{"formula": "bcc-Mo bicrystal, asymmetric Σ23 (5 -14 3)/(-5 -13 6), 40.5°, with C interstitial at the boundary", "case": "ML-potential energy ranking 43 of 82 (1 = lowest energy), solute loading 0.66 atoms per nm²", "xc": "DFT (r2SCAN)", "shortest C-Mo distance [Å]": 2.02, "Bader charge of the C solute [e]": -1.44, "Voronoi volume of the C solute [Å³]": 10.6}